Calculated properties

GeO$_5$SrZr (C2/c); GGA-PBEsol; Debye velocity v$_D$ 3.23 km/s; maximum speed of sound in any direction 7.14 km/s; minimum acoustic velocity v$_{min}$ over all propagation directions 1.60 km/s; acoustic impedance Z (polycrystal) 28.1 MRayl; minimum lattice thermal conductivity at room temperature (Cahill model) 0.98 W/mK
PaPS (I4/mmm); r²SCAN (remark: metallic, and in good metals electrons carry most of the heat); Debye velocity v$_D$ 3.11 km/s; maximum speed of sound in any direction 5.04 km/s; minimum acoustic velocity v$_{min}$ over all propagation directions 2.64 km/s; acoustic impedance Z (polycrystal) 41.2 MRayl; minimum lattice thermal conductivity at room temperature (Cahill model) 0.74 W/mK
PbSnMo2S6 (Pc); r2SCAN+rVV10; Debye velocity v$_D$ 1.72 km/s; maximum speed of sound in any direction 5.41 km/s; minimum acoustic velocity v$_{min}$ over all propagation directions 0.52 km/s; acoustic impedance Z (polycrystal) 19.8 MRayl; minimum lattice thermal conductivity at room temperature (Cahill model) 0.51 W/mK
AuBiLi$_2$ (F$\bar{4}$3m); GGA-PBEsol (remark: metallic, and in good metals electrons carry most of the heat); Debye velocity v$_D$ 1.35 km/s; maximum speed of sound in any direction 3.28 km/s; minimum acoustic velocity v$_{min}$ over all propagation directions 0.67 km/s; acoustic impedance Z (polycrystal) 26.5 MRayl; minimum lattice thermal conductivity at room temperature (Cahill model) 0.41 W/mK
LiFeO2 (P4/mmm); r2SCAN+U; Debye velocity v$_D$ 5.63 km/s; maximum speed of sound in any direction 10.79 km/s; minimum acoustic velocity v$_{min}$ over all propagation directions 4.12 km/s; acoustic impedance Z (polycrystal) 39.8 MRayl; minimum lattice thermal conductivity at room temperature (Cahill model) 1.70 W/mK
AlCoFeTi (F$\bar{4}$3m); GGA-PBEsol; Debye velocity v$_D$ 5.01 km/s; maximum speed of sound in any direction 7.68 km/s; minimum acoustic velocity v$_{min}$ over all propagation directions 4.49 km/s; acoustic impedance Z (polycrystal) 51.0 MRayl; minimum lattice thermal conductivity at room temperature (Cahill model) 1.38 W/mK